DFT results

Within hybrid DFT (HSE06), N_i in monoclinic ZrO2 (space group P21/c) (energetically preferred configuration in each charge state) (remark: the supercell may bias an open shell's anisotropy; not checked against measurements) is found to have a dΔE_f/dε for (001) in-plane biaxial strain (positive in tension), q = +2, εF = 0 at the VBM of -86 meV/% and a formation energy change per unit tensile strain under [100] uniaxial stress, q = +2, EF at the valence band maximum of 11 meV/%.
Within harmonic transition-state theory on rev-vdW-DF2, H transfer to the surface, BH2OC(CH3)(CHC(CH3)(O))* → BHOC(CH3)(CHC(CH3)(O))* + H*, on Rh(211) (remark: this method missed its lab check on barriers) is found to have a log10 of the forward rate constant in s⁻¹ at 200 °C of 10.4, a log10 of the forward rate constant in s⁻¹ at 300 °C of 10.9, a log10 of the forward rate constant in s⁻¹ at 400 °C of 11.2 and a log10 of the reaction probability per gas-surface collision at 300 °C of 0.0.
Within HSE06 on r2SCAN geometries, an O atom (bonded to 1 In and 3 Zn; 2.53 Å from the defect) at an O vacancy (charge +2; the missing O was bonded to 2 In, 1 Ga and 1 Zn; nearest metals In at 2.3 Å, Zn at 2.4 Å, In at 2.5 Å, Ga at 2.8 Å and Zn at 3.3 Å) in amorphous form of InGaZnO4 (remark: such values missed their lab check; a learned potential made the glass) is found to have a nuclear quadrupole coupling constant C_Q of ¹⁷O of 2.17 MHz.
Within ωB97M-V//r2SCAN+rVV10, the reaction Ti* + HCOOH(g) → Ti(HCOO)* + H* (on O) at a top Ti atom (originally bonded to 5 O) on bare (110) surface of rutile TiO2 (in-plane supercell area: 1.15 nm2) (remark: not checked against measurements; sensitive to the slab's thickness) is found to have a ligand uptake energy (negative = exothermic) of -2.24 eV.
Within r2SCAN+rVV10, the ligand transfer O* + TiF4 → O-TiF3* + F*, which hands F to a top Hf atom (originally bonded to 5 O) on amorphous HfO2 with an unpassivated surface (in-plane supercell area: 1.19 nm2) (remark: a ligand has nearly transferred in the adsorbed state; one patch of a glass that a learned potential made) is found to have a zero-point vibrational energy correction to the barrier from the adsorbed state of -0.01 eV and a ΔZPE of adsorption before reaction of 0.05 eV.
F⁻ production by DEA to gas-phase SiF2Cl2 with SiFCl2 as the neutral fragment was studied in CCSD(T)//ωB97X-D3(BJ) (remark: not checked against measurements), where its minimum energy thermochemically required for the reaction at 0 K equals 3.49 eV.
Within DFT (r2SCAN), a C vacancy near the interface of SiO2 on 4H-SiC(11-20) (3.8 Å into the 4H-SiC from interface 1, at a site bonded to 4 Si, Fermi level at the VBM of 4H-SiC, against graphite) (remark: one site in one model; not checked against measurements) is found to have a defect formation energy in charge state +2 of 2.42 eV, a defect formation energy in charge state +1 of 3.54 eV, a defect formation energy in charge state 0 of 4.94 eV, a defect formation energy in charge state -1 of 7.30 eV and a defect formation energy in charge state -2 of 9.73 eV.
Within optB88-vdW//rev-vdW-DF2, IrF6 on CH3-precovered Ir(111) (5.8 CH3/nm²) (periodic surface cell of 1.03 square nanometres) (remark: the same calculation in rev-vdW-DF2 missed its lab check on clean surfaces) is found to have a binding energy to the surface (negative if bound) of -2.83 eV and a change in adsorbate binding energy from the clean surface (positive = weakened, negative = strengthened) of -0.30 eV.